| compound | symmetry | theory | remark | result |
|---|---|---|---|---|
| Cs2AgSnCl5 | Ima2 | DFT (r2SCAN) | - | ε∞ (r2SCAN) 3.11 |
| Na3Sm2(BO3)3 | Ima2 | DFT (r2SCAN) | 4f levels left out | calculated E_gap 4.59 eV |